First-principles data

* gas-phase dissociative electron attachment e⁻ + TaF4(OtBu) → TaF4 + OtBu⁻: B2GP-PLYP-D3(BJ)//ωB97X-D3(BJ) (remark: not checked against measurements) thermochemical threshold energy at 0 K 3.18 eV
* the gas-phase dissociative ionization e⁻ + NEt → H2CN⁺ (rearranged) + CH3 + 2 e⁻, parent molecule: ethylnitrene: B2GP-PLYP-D3(BJ)//ωB97X-D3(BJ) (remark: not checked against measurements) thermochemical threshold energy at 0 K 8.25 eV
* polar dissociation of an isolated TiHF3 molecule to TiF3⁺ and H⁻ by electron impact: CCSD(T)//ωB97X-D3(BJ) (remark: not checked against measurements) thermochemical threshold energy at 0 K 11.09 eV
* gas-phase dissociative ionization e⁻ + Mo(NtBu)Br2 → Mo(NtBu)Br + Br⁺ + 2 e⁻: PBE0-D3(BJ)//ωB97X-D3(BJ) (remark: not checked against measurements) thermochemical threshold energy at 0 K 15.39 eV
* dissociative attachment of a free electron to SiH2(OH) (gas phase, products SiH(OH)⁻ and H): ωB97M-V//ωB97X-D3(BJ) (remark: not checked against measurements) thermochemical threshold energy at 0 K 2.00 eV
* gas-phase dissociative electron attachment e⁻ + W(C2Me2)(CO)4 → W(CO)4⁻ + MeC≡CMe, C2Me2: 2-butyne: r2SCAN-D4//ωB97X-D3(BJ) (remark: not checked against measurements) thermochemical threshold energy at 0 K 0.32 eV
* the gas-phase dissociative electron attachment e⁻ + Rh(CO)(PH3) → Rh(CO)⁻ + PH3: CCSD(T)//ωB97X-D3(BJ) (remark: not checked against measurements) thermochemical threshold energy at 0 K 0.00 eV
* the gas-phase dissociative ionization e⁻ + GeCl2(NMe2)2 → GeCl2(NMe2) + NMe2⁺ + 2 e⁻: B2GP-PLYP-D3(BJ)//ωB97X-D3(BJ) (remark: not checked against measurements; a ground state's spin is unsure; the ion is taken intact, though it has a lower isomer) thermochemical threshold energy at 0 K 11.87 eV
* gas-phase dissociative electron attachment e⁻ + Cu(acac)(SMe2) → Cu(acac)⁻ + Me2S, acac: acetylacetonato: ωB97M-V//ωB97X-D3(BJ) (remark: not checked against measurements) thermochemical threshold energy at 0 K 0.96 eV
* gas-phase dissociative ionization e⁻ + SnMeCl → SnCl⁺ + CH3 + 2 e⁻: CCSD(T)//ωB97X-D3(BJ) (remark: not checked against measurements) thermochemical threshold energy at 0 K 9.53 eV
* dissociative attachment of a free electron to CHFBrI (gas phase, products CHBrI⁻ and F): CCSD(T)//ωB97X-D3(BJ) (remark: not checked against measurements) thermochemical threshold energy at 0 K 2.64 eV
* gas-phase dissociative ionization e⁻ + PhOMe → C7H7O (SMILES [CH2]Oc1ccccc1) + H⁺ + 2 e⁻, parent molecule: anisole: ωB97M-V//ωB97X-D3(BJ) thermochemical threshold energy at 0 K 17.57 eV
* gas-phase dissociative ionization e⁻ + AlMe2(OMe) → AlMe(OMe)⁺ + CH3 + 2 e⁻: r2SCAN-D4//ωB97X-D3(BJ) (remark: not checked against measurements) thermochemical threshold energy at 0 K 9.77 eV
* gas-phase dissociative ionization e⁻ + V(NMe2)3 → V(NMe2)2 + NMe2⁺ + 2 e⁻: ωB97M-V//ωB97X-D3(BJ) (remark: not checked against measurements; a ground state's spin is unsure; the ion is taken intact, though it has a lower isomer) thermochemical threshold energy at 0 K 11.86 eV
* reaction C6F12O(g) + e⁻ → (CF3)2CFCO(g) + C2F5⁻(g), parent molecule: perfluoro(2-methyl-3-pentanone): r2SCAN-D4//ωB97X-D3(BJ) (remark: not checked against measurements) thermochemical threshold energy at 0 K 1.39 eV
* gas-phase ion-pair formation e⁻ + GaCpCl2 → GaCpCl⁺ + Cl⁻ + e⁻: r2SCAN-D4//ωB97X-D3(BJ) (remark: not checked against measurements) thermochemical threshold energy at 0 K 7.19 eV
* the gas-phase dissociative electron attachment e⁻ + AlMe3(OH2) → AlMe3⁻ + H2O: CCSD(T)//ωB97X-D3(BJ) (remark: not checked against measurements) thermochemical threshold energy at 0 K 0.69 eV
* the gas-phase dissociative electron attachment e⁻ + GeH2(GeH3) → GeH(GeH3) + H⁻: ωB97M-V//ωB97X-D3(BJ) (remark: not checked against measurements) thermochemical threshold energy at 0 K 1.66 eV
* gas-phase ion-pair formation e⁻ + Ga(CH2Ph)Cl2 → Ga(CH2Ph)Cl⁺ + Cl⁻ + e⁻: PBE0-D3(BJ)//ωB97X-D3(BJ) (remark: not checked against measurements) thermochemical threshold energy at 0 K 7.46 eV
* gas-phase dissociative electron attachment e⁻ + AlMe → Al⁻ + CH3: r2SCAN-D4//ωB97X-D3(BJ) (remark: not checked against measurements) thermochemical threshold energy at 0 K 2.22 eV
* polar dissociation of an isolated RhOCl2 molecule to RhCl2⁺ and O⁻ by electron impact: PBE0-D3(BJ)//ωB97X-D3(BJ) (remark: not checked against measurements; a ground state's spin is unsure) thermochemical threshold energy at 0 K 12.00 eV
* gas-phase dissociative ionization e⁻ + PCl2(SMe) → PCl2 + SMe⁺ + 2 e⁻: CCSD(T)//ωB97X-D3(BJ) (remark: not checked against measurements) thermochemical threshold energy at 0 K 11.88 eV
* gas-phase dissociative ionization e⁻ + AlCl(NMe2) → Al(NMe2)⁺ + Cl + 2 e⁻: PBE0-D3(BJ)//ωB97X-D3(BJ) (remark: not checked against measurements) thermochemical threshold energy at 0 K 11.13 eV
* gas-phase dissociative electron attachment e⁻ + ZrEt → Zr + C2H5⁻: ωB97M-V//ωB97X-D3(BJ) (remark: not checked against measurements; a ground state's spin is unsure; an atom's spin-orbit lowering may be too small) thermochemical threshold energy at 0 K 2.58 eV